Computed values

DFT-r2SCAN predicts that hexagonal NbTaAl in P63/mmc has a formation energy of -0.2 eV atom⁻¹.